Calculated properties

YAuIn$_{3}$ (space group #107) by DFT-r2SCAN → unscreened plasma energy of free electrons 4.02 eV, least unscreened plasma energy over polarisations 2.47 eV, lowest plasmon 11.43 eV, plasmonic quality −ε1/ε2 at 633 nm 0.12, sunlight absorbed by an opaque piece 37 %, daylight through a 10 nm film 15 %
Nb$_{3}$AlB$_{8}$ (space group #191) by DFT-r2SCAN → unscreened plasma energy of free electrons 5.75 eV, least unscreened plasma energy over polarisations 4.71 eV, lowest plasmon 23.39 eV, plasmonic quality −ε1/ε2 at 633 nm 0.20, sunlight absorbed by an opaque piece 36 %, daylight through a 10 nm film 23 %
Ta$_{4}$GeC$_{2}$N (space group #187) by DFT-r2SCAN → unscreened plasma energy of free electrons 5.20 eV, least unscreened plasma energy over polarisations 3.81 eV, lowest plasmon 22.93 eV, sunlight absorbed by an opaque piece 40 %, daylight through a 10 nm film 21 %, width of hyperbolic range 0.00 eV
Y$_{3}$Al$_{2}$Sn$_{2}$ (space group #71) by DFT-r2SCAN → unscreened plasma energy of free electrons 3.14 eV, least unscreened plasma energy over polarisations 2.70 eV, lowest plasmon 13.67 eV, sunlight absorbed by an opaque piece 52 %, daylight through a 10 nm film 23 %, width of hyperbolic range 0.00 eV
KCu$_{4}$Sb$_{2}$ (space group #166) by DFT-r2SCAN → unscreened plasma energy of free electrons 4.24 eV, least unscreened plasma energy over polarisations 0.31 eV, lowest plasmon 1.42 eV, width of clear window above plasmon 0.00 eV, sunlight absorbed by an opaque piece 54 %, daylight through a 10 nm film 35 %
La5AgGa4 (space group P4/mmm) by DFT-r2SCAN → unscreened plasma energy of free electrons 2.90 eV, least unscreened plasma energy over polarisations 2.01 eV, lowest plasmon 11.15 eV, plasmonic quality −ε1/ε2 at 633 nm 0.28, sunlight absorbed by an opaque piece 37 %, daylight through a 10 nm film 21 %
TaNi$_{2}$B$_{2}$ (space group #36) by DFT-r2SCAN → unscreened plasma energy of free electrons 3.48 eV, least unscreened plasma energy over polarisations 2.68 eV, lowest plasmon 22.13 eV, plasmonic quality −ε1/ε2 at 633 nm 0.05, sunlight absorbed by an opaque piece 43 %, daylight through a 10 nm film 24 %
Y$_{2}$Ni$_{2}$Sn (space group #71) by DFT-r2SCAN → unscreened plasma energy of free electrons 3.62 eV, least unscreened plasma energy over polarisations 2.91 eV, lowest plasmon 13.82 eV, plasmonic quality −ε1/ε2 at 633 nm 0.02, sunlight absorbed by an opaque piece 44 %, daylight through a 10 nm film 26 %
TaNbGaC (space group #186) by DFT-r2SCAN → unscreened plasma energy of free electrons 4.76 eV, least unscreened plasma energy over polarisations 2.93 eV, lowest plasmon 21.08 eV, sunlight absorbed by an opaque piece 47 %, daylight through a 10 nm film 25 %, width of hyperbolic range 0.00 eV
KSrPd$_{4}$ (space group #216) by DFT-r2SCAN → unscreened plasma energy of free electrons 3.64 eV, lowest plasmon 8.51 eV, plasmonic quality −ε1/ε2 at 633 nm 0.29, sunlight absorbed by an opaque piece 46 %, daylight through a 10 nm film 29 %, mean interband ε2 from 800 to 2500 nm 18
Hf3Zn2Ga2 (space group Immm) by DFT-r2SCAN → unscreened plasma energy of free electrons 4.52 eV, least unscreened plasma energy over polarisations 2.91 eV, lowest plasmon 16.76 eV, sunlight absorbed by an opaque piece 47 %, daylight through a 10 nm film 31 %, width of hyperbolic range 0.00 eV
Sc$_{6}$As$_{2}$Te$_{3}$S (space group #12) by DFT-r2SCAN → unscreened plasma energy of free electrons 2.59 eV, least unscreened plasma energy over polarisations 1.73 eV, lowest plasmon 17.26 eV, sunlight absorbed by an opaque piece 59 %, daylight through a 10 nm film 48 %, width of hyperbolic range 0.46 eV
Li2AuCd2 (space group C2/m) by DFT-r2SCAN → unscreened plasma energy of free electrons 7.17 eV, least unscreened plasma energy over polarisations 6.01 eV, lowest plasmon 7.74 eV, plasmonic quality −ε1/ε2 at 633 nm 1.9, sunlight absorbed by an opaque piece 20 %, daylight through a 10 nm film 42 %
CaRhSi$_{2}$ (space group #62) by DFT-r2SCAN → unscreened plasma energy of free electrons 3.31 eV, least unscreened plasma energy over polarisations 2.25 eV, lowest plasmon 16.41 eV, plasmonic quality −ε1/ε2 at 633 nm 0.26, sunlight absorbed by an opaque piece 44 %, daylight through a 10 nm film 30 %
LaScS$_{2}$ (space group #160) by DFT-r2SCAN → unscreened plasma energy of free electrons 2.44 eV, least unscreened plasma energy over polarisations 1.82 eV, lowest plasmon 10.87 eV, plasmonic quality −ε1/ε2 at 633 nm 0.84, sunlight absorbed by an opaque piece 47 %, daylight through a 10 nm film 71 %
Hf2Co3Si4 (space group Cmce) by DFT-r2SCAN → unscreened plasma energy of free electrons 2.96 eV, least unscreened plasma energy over polarisations 2.38 eV, lowest plasmon 20.50 eV, sunlight absorbed by an opaque piece 48 %, daylight through a 10 nm film 30 %, width of hyperbolic range 0.00 eV